Calculated properties

When Al-terminated CsCl-type NiAl(111) under a thin melt-quenched SiO2 layer (layer areal density 40 atoms/nm², average of 2 samples, 128 Å² in-plane cell) is calculated with r2SCAN (remark: a learned potential made the layer), the average interfacial Al-O bond length (added atoms to substrate) is 1.85 Å, the average interfacial Al-Si bond length (added atoms to substrate) is 2.58 Å, the average interfacial Ni-O bond length (added atoms to substrate) is 2.08 Å and the average interfacial Ni-Si bond length (added atoms to substrate) is 2.34 Å.